[r2SCAN+rVV10] acetic acid adsorbed on a free monolayer of WS2, molecularly adsorbed at 0.72 per nm²: minimum non-bonding separation of adsorbate H from surface S = 3.00 angstrom, largest Δd(C-O) on adsorption = 0.003 angstrom, largest Δd(C-H) on adsorption = 0.001 angstrom, largest Δd(O-H) on adsorption = 0.001 angstrom
[r2SCAN+rVV10] Ru(EtCp)2 adsorbed on a free monolayer of MoS2, with one top S in 16 missing, molecularly adsorbed at 0.72 per nm² (remark: the gap nearly closes, so it's sensitive to the cell and method): minimum non-bonding separation of adsorbate H from surface S = 2.85 angstrom